Bi2Ga2Te5 (0001) (P-3m1, No. 164) by rev-vdW-DF2 → work function 4.89 eV